| Compound | Symmetry | Method | Result |
|---|---|---|---|
| Ca2Ag2Si | C2/c | r²SCAN | closest Ag–Si contact distance 2.69 Å; closest Ca–Ag contact distance 3.06 Å |
| Rb2PaU2Se6 | C2/m | r2SCAN+rVV10 | onset of opposite-spin states below the top of the valence band 2.15 eV; spin splitting between the conduction band edges 0.46 eV |
| Na$_{2}$Cr(AsO$_{4}$)(CO$_{3}$) | P2$_{1}$/m, No. 11 | r2SCAN+U | electron mass parallel to the b-axis 0.83 m0; effective mass of conduction electrons along a direction inclined 7° to the reciprocal lattice vector a* 9.6 m0; electron m* at 7° relative to the c axis 15 m0 |
| Zr$_{2}$Cu$_{2}$Al$_{3}$ | Cmcm, No. 63 | r²SCAN | width of the photon-energy range with hyperbolic dispersion 0.00 eV; average interband contribution to Im(ε) in the 800–2500 nm range 40 |
| Hf$_{2}$VCo$_{3}$ | R$\bar{3}$m, No. 166 | r²SCAN | DOS at E$_{F}$ 0.85 per eV per atom |
| Zr4V3Mn5 | Amm2 | r²SCAN | compression modulus 76 GPa |
| NaLuSiO4 | Pnma | r2SCAN+SOC | SOC-induced valence-band spin splitting 0.00 meV; valence-band spin-splitting coefficient α 0.00 eV Å; energy separation of the spin-split conduction bands 0.00 meV; spin-splitting parameter α of the conduction band 0.00 eV Å |
| Pt$_{2}$AlSi | P4mm, No. 99 | r²SCAN | reflectance (λ = 450 nm) 44 %; reflectance (λ = 550 nm) 45 %; reflectance (λ = 633 nm) 42 %; reflectance (λ = 650 nm) 45 % |
| Ni$_{14}$PtSn | Amm2, No. 38 | r²SCAN | magnetisation μ$_{0M}$ 0.61 T; DOS spin polarization at E$_{F}$ -69 % |
| Zr4SnSiC2 | P-6m2 | r²SCAN | N(E$_{F}$) including spin-orbit coupling 0.31 per eV per atom |
| KPbInBr6 | P-31c | HSE | computed E$_{gap}$ 3.69 eV |
| CsMo(SO$_{4}$)$_{2}$ | P$\bar{3}$, No. 147 | r2SCAN+U | compression modulus 27 GPa |
| Y$_{2}$MnCoSi$_{2}$C | Cm, No. 8 | r²SCAN | shear modulus G 80.4 GPa; E-modulus 195 GPa; ν 0.21; D$_{calc}$ 5.44 g cm⁻³; bulk modulus 113 GPa; elastic anisotropy index Aᵁ 0.41 |
| ZrNb$_{2}$Mn$_{9}$ | R$\bar{3}$m, No. 166 | r²SCAN | net magnetization 0.00 Bohr magnetons per atom |
| Sc$_{2}$Si | Pnma, No. 62 | r²SCAN | Sc 3d contribution to N(E$_{F}$) in states per eV per Sc atom 0.56; Si 3p contribution to N(E$_{F}$) in states per eV per Si atom 0.082 |
| Rh2IrTe6 | C2/m | r²SCAN | elastic tensor component C$_{44}$ 46.5 GPa; elastic tensor component C$_{55}$ 63.3 GPa; elastic tensor component C$_{66}$ 44.0 GPa; elastic tensor component C$_{15}$ -17.7 GPa; elastic tensor component C$_{25}$ 3.8 GPa; elastic tensor component C$_{35}$ -16.2 GPa |